Task: estimate the r2SCAN result for an extra Li atom in hydrogenated amorphous silicon carbonitride (SiCN:H) with 21% H (charge +1, mean over cells' lowest sites) (remark: the glass is a bond-switching model; the guest binds to a flaw of the glass in some cells).
Answer: atoms-in-molecules (AIM) charge on Li 0.89 e and net magnetic moment (spin) 0 Bohr magnetons

Task: estimate the RPBE on rescaled r²SCAN geometries result for a free-standing wire, 0.43 nm across and running along [110], of cubic ZrN (zirconium mononitride) (space group Fm3̄m) (periodic Zr₂N₂ cell of 4 atoms, current parallel to the wire, at 300 K) (remark: not checked against measurements).
Answer: ballistic Landauer conductance at μ − EF = -0.2 eV 0.836 G₀, ballistic Landauer conductance at μ − EF = -0.1 eV 0.0963 G₀, ballistic Landauer conductance at μ − EF = +0.1 eV 0.0474 G₀ and ballistic Landauer conductance at μ − EF = +0.2 eV 0.959 G₀

Task: estimate the r²SCAN+rVV10 result for the reaction TiCl4 → TiCl3* + Cl* at a full inhibitor layer of (dimethylamino)trimethylsilane (bound by SiMe3(NMe2) → SiC5H14N* + ½ H2; 1.9 per nm²), less one molecule per cell, on bare Ru(0001) (1.57 nm² cell) (remark: not checked against measurements; an unconfirmed saddle).
Answer: transition-state energy relative to the separated reactants -3.15 eV, Ea from the adsorbed state 0.54 eV and TS energy on the inhibited surface relative to that on the uninhibited surface, each at its best site 0.18 eV

Q: What does ωB97M-V/SMD//B3LYP-D4 with no outer waters give for the aqueous equilibrium [Zr(OH)2(H2O)6]²⁺ + HF ⇌ [ZrF(OH)(H2O)6]²⁺ + H2O (remark: not checked against measurements, and ωB97M-V/SMD's mean absolute error on binding constants is 8.1 log units)?
A: The logarithm of the equilibrium constant (log_10 K) at 25 °C is 10.2 and the standard-state reaction Gibbs free energy (25 °C) is -58.5 kJ/mol.

Task: estimate the RPBE//rev-vdW-DF2 result for the reaction Al(N(CH3)2)Cl* → AlCl* + N(CH3)2* on Al-terminated γ-TiAl(110).
Answer: Ea from the adsorbed reactant 0.85 eV

Task: estimate the HSE06 ΔSCF on r²SCAN+rVV10 geometries result for a Ga atom (bonded to Cl, and to O of the surface) of intact adsorbed GaCl on hydroxyl-covered (0001) face of alpha-Al₂O₃ bearing 15.3 bridged OH groups per square nanometre (coverage 0.73 × 10¹⁴ cm⁻²) (remark: its lab check passed, but had no case like this; partly dissociated, with a bond stretched by over 18%; its calibration, in a metal, may not carry over).
Answer: EB(Ga 2p3/2) (adsorbate-free surface E_vac = 0, calibrated to one experimental line) 1121.73 eV

Q: What does r²SCAN-D4//ωB97X-D3(BJ) give for gaseous RhI3 (name: rhodium triiodide) (remark: not checked against measurements; a ground state's spin is unsure; not a one-electron transition, so may not be a spectrum's first strong band; probably a little low, as the bonds to iodine come out too short)?
A: The anion vertical detachment energy is 3.72 eV.

Q: What does HSE06 on r²SCAN geometries give for a Zn atom (bonded to 4 O; 2.74 Å from the defect) at an O vacancy (charge 0; the missing O was bonded to 1 In and 3 Zn; nearest metals Zn at 1.5 Å, Zn at 1.7 Å, Zn at 1.7 Å, Zn at 2.7 Å and In at 3.0 Å) in amorphous In-Zn oxide (In:Zn = 1:1) (remark: such values missed their lab check; a learned potential made the glass; it may ionize in a larger cell; includes a lasting rearrangement of the glass; the sign means little, as η is near 1)?
A: The zinc-67 quadrupolar coupling C_Q is -19.3 MHz.

Task: estimate the PBE0-D3(BJ) result for the gas-phase reaction TiMe4 → TiMe3 + Me.
Answer: bond dissociation enthalpy, ΔH_298 255.0 kJ/mol and reaction entropy ΔSr (298 K, 1 bar) 163 J/(mol K)

Q: What does r²SCAN-D4/SMD//B3LYP-D4 give for Si-H scission by F⁻ (aq., Si(SiH₃)(OH)₂-H cluster for Si) (3 additional explicit H₂O, etchant at 1 mol L⁻¹, associative reaction path) (remark: this method missed its lab check)?
A: The Gibbs free energy change from the separated reactants to the product complex at 25 °C is -77.1 kJ/mol.

Q: What does harmonic transition-state theory on optB88-vdW//rev-vdW-DF2 give for H loss from cyclo[CCH₂CH₂CH(O)CHCH₂CH₂CH]* to the surface, giving cyclo[CCH(O)CH₂CH₂CCHCH₂CH₂]* + H*, on Rh(211) (remark: the same calculation in rev-vdW-DF2 missed its lab check on barriers)?
A: The log10 of the rate constant of the forward reaction in s⁻¹ at 200 °C is 10.8, the log10 of the rate constant of the forward reaction in s⁻¹ at 300 °C is 11.3, the log10 of the rate constant of the forward reaction in s⁻¹ at 400 °C is 11.6 and the log10 of the site-normalized backward rate constant in s⁻¹ at unit coverages, 300 °C is 8.7.

Q: What does HSE06 give for Y on Si's site in diamond cubic Si (space group Fd-3m) (charge 0, spin 1/2, about C1 symmetry, nucleus: Si with 4 Si at 2.36 to 2.37 Å, 3.07 Å from the atom with the most spin, mean of 2 alike) (remark: sensitive to the k-mesh; the isotropic part lacks core polarization)?
A: The ²⁹Si A-tensor principal component of least magnitude is -29.7 MHz, the ²⁹Si A-tensor principal component of second-largest magnitude is -31.7 MHz and the silicon-29 hyperfine interaction along the principal axis of strongest coupling is -35.7 MHz.

Task: estimate the PBE0-D3(BJ)//ωB97X-D3(BJ) result for dissociative electron attachment to gas-phase GaHF yielding H⁻ and GaF (remark: not checked against measurements).
Answer: Eth (thermochemical, 0 K) 0.27 eV

Task: estimate the rev-vdW-DF2//r²SCAN+rVV10 result for adsorbed TiF₄ on alpha-quartz SiO₂(0001), 9.7 geminal SiOH/nm² (coverage 0.70 × 10¹⁴ cm⁻², molecular state) (remark: the same calculation in r2SCAN+rVV10 missed its lab check).
Answer: adsorption energy, negative when adsorption is favourable -0.55 eV

Task: estimate the scalar-relativistic r²SCAN result for the isolated neutral Cd–In diatomic system (pair potential normalized to the Coulomb repulsion of the bare nuclei, lowest electronic state obtained) (remark: not checked against measurements).
Answer: Coulomb screening function at an internuclear distance of 1.4 Å 0.00203, Coulomb screening function at an internuclear distance of 1.5 Å 0.00143, Coulomb screening function at an internuclear distance of 1.6 Å 0.00101, Coulomb screening function at an internuclear distance of 1.8 Å 0.000487, Coulomb screening function at an internuclear distance of 2 Å 0.000224 and Coulomb screening function at an internuclear distance of 2.2 Å 8.79e-05

Task: estimate the r²SCAN+rVV10//rev-vdW-DF2 result for cleavage of CHCCH* into CHC* and CH* on PtSi(011) terminated by Si (axis convention b < a < c) (remark: not checked against measurements; the surface itself rearranges).
Answer: energy change of the surface reaction, each species adsorbed on its own 1.74 eV

Q: What does LC-ωPBE-D3(BJ)/SMD//B3LYP-D4 give for the aqueous cleavage of the Hf-O bond of Hf(OH)3-OY(OH)2(H2O) (a cluster model of doped or mixed HfO2) by acid hydrolysis with H3O⁺ (with 3 extra water molecules treated explicitly, 1 mol L⁻¹ etchant, via hydrolysis) (remark: this method missed its lab check; includes the metal's uptake of water; the metal may hold too few waters; forms with a further bridge, which can be much lower, were left out)?
A: The Gibbs energy change ΔG for forming the prereaction complex from the separated reactants at 25 °C is -139.6 kJ/mol and the Gibbs energy of the transition state relative to the separated reactants (Hf-O breaks and H transfer, 25 °C) is -101.0 kJ/mol.

Task: estimate the HSE06 result for Zn at an interstitial site in diamond (carbon) (uncharged) (remark: from a small supercell, whose images affect the defect strongly).
Answer: nearest-neighbor Zn–C distance 1.71 Å, k_stretch(Zn–C) for the nearest C 28.1 eV/Å², separation of zinc from its 2nd nearest neighbouring carbon atom 1.73 Å, radial Zn–C force constant kr (2nd closest neighbouring C atom) 31.0 eV/Å², interatomic distance r(Zn–C) to the 3rd through 4th closest C atoms 1.78 Å and radial force constant per pair for the 3rd to 4th shortest Zn–C distances 23.3 eV/Å²

Q: What does LDA give for wurtzite AlN with Zn on 12.5% of the cation sites and Si on 12.5% of the cation sites (stress-free, one quasi-random Al36Zn6Si6N48 cell, uniform polarization reversal through the layered hexagonal structure) (remark: the same calculation in r2SCAN+rVV10 missed its lab check; real films switch at far lower fields)?
A: The intrinsic coercive field from the maximum slope of the switching path, forward is 33.1 MV/cm and the intrinsic coercive field for backward switching, from the steepest slope of the energy path is 32.8 MV/cm.

Q: What does PBEsol give for Be-alloyed rock-salt MgO containing 1 Be in place of Mg per 16 formula units ((111) film clamped to the lattice of TiN, space group Cm, pseudocubic axes a ≤ b ≤ c) (remark: not checked against measurements; includes local shifts around the defects)?
A: The average polar displacement of Mg along a is 0.018 Å, the mean polar off-centring of magnesium along the b axis is 0.018 Å, the c component of the average Mg polar displacement is 0.018 Å and the ionic contribution to the polarization based on formal charges is 11.2 μC cm⁻².

Task: estimate the HSE06 + one-dimensional multiphonon theory result for H at an interstitial site in wurtzite aluminum nitride (space group P6₃mc) (spin magnetic moments of 0 and 1 μB in charge states +1 and 0, respectively, metastable in charge state +1) (remark: one charge is never the lowest (negative U); the carrier changes its orbital on the way; one vibration describes it poorly; such values missed their lab check badly, and real capture can be far faster).
Answer: direct multiphonon hole capture cross-section at 300 K, charge state 0 2.9e-17 cm², direct multiphonon hole capture cross-section at 150 K, charge state 0 3.6e-17 cm², direct multiphonon hole capture cross-section at 450 K, charge state 0 3e-17 cm², hole capture coefficient Cp at 300 K by direct multiphonon capture, initial charge state 0 2.7e-10 cm³/s and Ea of the hole-capture cross-section σp(T) around 300 K (initial charge state q = 0) 0.00 eV

Q: What does r²SCAN-D4//ωB97X-D3(BJ) give for gaseous WF5(NH2) (name: amidopentafluorotungsten) (remark: not checked against measurements)?
A: The vertical IE is 11.25 eV, the IE_ad is 10.09 eV, the vertical electron affinity is 1.76 eV, the EA (adiabatic) is 2.27 eV and the anion vertical detachment energy is 2.72 eV.

Q: What does r2SCAN give for an O atom (bonded to 3 In and 1 Zn; 3.18 Å from the defect) at an O vacancy holding one H (charge +1; as H on metal; the missing O was bonded to 1 In, 1 Ga and 2 Zn; nearest metals Ga at 1.9 Å, Zn at 2.0 Å, In at 2.1 Å, Zn at 2.6 Å and Ga at 3.5 Å) in amorphous InGaZnO₄ generated with a cooling rate of 270 K/ps (remark: not checked against measurements; a learned potential made the glass; without the cell's charged background, about 0.2 eV higher per unit of positive charge; with the core hole its sign may differ)?
A: The O 1s BE shift (initial state only) vs. mean O BE of the defect-free film is 0.06 eV and the initial-state ΔBE(O 1s) vs. the same atom without the defect is 0.44 eV.

Task: estimate the RPBE ΔSCF on r²SCAN+rVV10 geometries result for an In atom (bonded to 3 Cl) of gaseous indium trichloride (InCl3) (isolated molecule) (remark: its lab check passed, but lacked some of these elements; its calibration, in a metal, may not carry over).
Answer: In 3d5/2 binding energy (referenced to the vacuum level, calibrated to one measured line) 453.05 eV

Q: What does ωB97M-V//ωB97X-D3(BJ) give for the gas-phase dissociative ionization e⁻ + CuH2 → CuH⁺ + H + 2 e⁻ (remark: not checked against measurements)?
A: The Eth (thermochemical, 0 K) is 10.69 eV.

Task: estimate the PBEsol ΔSCF on r²SCAN+rVV10 geometries result for a Hf atom (in C10H9ClHf; bonded to 10 C and Cl, and to 3 Mo of the surface) of reacted HfCp2Cl2 (split into C10H9ClHf (on Mo), H (on Mo) and Cl (on Mo)) on Mo(110) (clean surface) (coverage 0.89 × 10¹⁴ cm⁻²) (remark: not checked against measurements; other products may be lower; less sure for a transition metal in a compound).
Answer: core-level Hf 4f7/2 binding-energy shift (relative to Hf bonded to 2 Cl and 10 C in gaseous HfCp2Cl2, after adding the adsorbate-free surface's work function) -1.86 eV

Task: estimate the r²SCAN-D4//ωB97X-D3(BJ) result for the gas-phase dissociation ZnCl(OEt) → Zn(OEt) + Cl (remark: not checked against measurements).
Answer: BDE at 0 K 4.44 eV

Q: What does optB88-vdW//rev-vdW-DF2 give for the reaction Ti(CH3CH(CH3)O)3* → Ti(CH3CH(CH3)O)2* + CH3CH(CH3)O* on N/Ti-terminated TiN(100) (remark: the same calculation in rev-vdW-DF2 missed its lab check)?
A: The Ea from the adsorbed reactant is 1.32 eV.

Q: What does r²SCAN-D4/SMD//B3LYP-D4 give for Si–N bond cleavage by HF at Si(OH)₂-NH in the Si(OH)₂NH(SiH₂NH)₃ ring (silicon nitride cluster model) in aqueous solution (3 additional explicit H₂O, etchant at 1 mol L⁻¹, associative reaction path) (remark: this method missed its lab check; the change with temperature is unreliable; ωB97M-V's Si-N barriers are far below those from measured etch rates)?
A: The log10 of the Eyring rate constant per bond (s⁻¹) at 80 °C and 1 M etchant is 5.2.

Task: estimate the ωB97M-V with measured sublimation enthalpies and rev-vdW-DF2's formation energy of the solid result for the reaction RhH(PF3)4(g) + SiH3CH3(g) → RhSi(s) + 4 PF3(g) + 3/2 H2(g) + CH4(g) (remark: this method missed its lab check).
Answer: change in enthalpy on reaction, ΔH, at 298 K -0.45 eV

Q: What does r²SCAN+rVV10//rev-vdW-DF2 give for the reaction AlCpI2* → AlI2* + (Cp)* on Al-terminated Al3Ti(110) (remark: this method puts whole depositions too far uphill)?
A: The energy change of the surface reaction, each species adsorbed on its own is 0.13 eV.

Task: estimate the PBE0-D3(BJ)//ωB97X-D3(BJ) result for the gas-phase ion-pair formation e⁻ + SiCl4(NHMe2) → SiCl4⁻ + HNMe2⁺ + e⁻ (remark: not checked against measurements).
Answer: Eth (thermochemical, 0 K) 7.45 eV